Simulation summary

## cubic boron nitride, H$_{\mathrm{i}}$–O$_{\mathrm{N}}$ center
DFT (r2SCAN) results
pairing energy (positive means attraction) for O$_{\mathrm{N}}$ (q = +1) + H$_{\mathrm{i}}$ (q = +1) → (O$_{\mathrm{N}}$-H$_{\mathrm{i}}$) (q = +2): -0.63 eV
pairing energy (positive means attraction) for O$_{\mathrm{N}}$ (q = +1) + H$_{\mathrm{i}}$ (q = -1) → (O$_{\mathrm{N}}$-H$_{\mathrm{i}}$) (q = 0): 2.20 eV